Calculated properties

orthorhombic zinc germanium nitride (Pna21), n-type conduction
functional: r2SCAN + spin-orbit coupling
Seebeck coefficient (1e+18 cm⁻³ doping, 900 K): -434 μV K⁻¹
Seebeck coefficient (1e+19 cm⁻³ doping, 900 K): -242 μV K⁻¹
Seebeck coefficient (1e+20 cm⁻³ doping, 900 K): -89 μV K⁻¹

tetragonal cadmium beryllium selenide (Cd4BeSe5) (I-4), valence-band holes
functional: HSE06 + spin-orbit coupling
Seebeck coefficient (1e+18 cm⁻³ doping, 900 K): 675 μV K⁻¹
Seebeck coefficient (1e+19 cm⁻³ doping, 900 K): 477 μV K⁻¹
Seebeck coefficient (1e+20 cm⁻³ doping, 900 K): 284 μV K⁻¹
Seebeck coefficient (1e+21 cm⁻³ doping, 900 K): 121 μV K⁻¹

orthorhombic Ba3SiS5 (Pnma), n-type conduction
functional: r2SCAN + spin-orbit coupling
Seebeck coefficient (1e+18 cm⁻³ doping, 900 K): -721 μV K⁻¹
Seebeck coefficient (1e+19 cm⁻³ doping, 900 K): -523 μV K⁻¹
Seebeck coefficient (1e+20 cm⁻³ doping, 900 K): -327 μV K⁻¹
Seebeck coefficient (1e+21 cm⁻³ doping, 900 K): -140 μV K⁻¹

RbSn2Cl5 (I4/mcm), electrons
functional: HSE06 + spin-orbit coupling
Seebeck coefficient (1e+18 cm⁻³ doping, 900 K): -697 μV K⁻¹
Seebeck coefficient (1e+19 cm⁻³ doping, 900 K): -499 μV K⁻¹
Seebeck coefficient (1e+20 cm⁻³ doping, 900 K): -308 μV K⁻¹
Seebeck coefficient (1e+21 cm⁻³ doping, 900 K): -147 μV K⁻¹

gamma-lithium orthothiophosphate, valence-band holes
functional: HSE06 + spin-orbit coupling
Seebeck coefficient (1e+18 cm⁻³ doping, 900 K): 791 μV K⁻¹
Seebeck coefficient (1e+19 cm⁻³ doping, 900 K): 592 μV K⁻¹
Seebeck coefficient (1e+20 cm⁻³ doping, 900 K): 396 μV K⁻¹
Seebeck coefficient (1e+21 cm⁻³ doping, 900 K): 209 μV K⁻¹

rhombohedral SnZnSbAs (R3m), valence-band holes
functional: HSE06 + spin-orbit coupling
Seebeck coefficient (1e+18 cm⁻³ doping, 900 K): -71 μV K⁻¹
Seebeck coefficient (1e+19 cm⁻³ doping, 900 K): 91 μV K⁻¹
Seebeck coefficient (1e+20 cm⁻³ doping, 900 K): 175 μV K⁻¹

orthorhombic barium scandium indium sulfide (Ba2ScInS5) (Cmc21), n-type conduction
functional: r2SCAN + spin-orbit coupling
Seebeck coefficient (1e+18 cm⁻³ doping, 900 K): -614 μV K⁻¹
Seebeck coefficient (1e+19 cm⁻³ doping, 900 K): -416 μV K⁻¹
Seebeck coefficient (1e+20 cm⁻³ doping, 900 K): -225 μV K⁻¹
Seebeck coefficient (1e+21 cm⁻³ doping, 900 K): -64 μV K⁻¹

trigonal Tm2O2CN2 (P-3m1), n-type conduction
functional: r2SCAN + spin-orbit coupling
Seebeck coefficient (1e+18 cm⁻³ doping, 900 K): -607 μV K⁻¹
Seebeck coefficient (1e+19 cm⁻³ doping, 900 K): -410 μV K⁻¹
Seebeck coefficient (1e+20 cm⁻³ doping, 900 K): -223 μV K⁻¹
Seebeck coefficient (1e+21 cm⁻³ doping, 900 K): -99 μV K⁻¹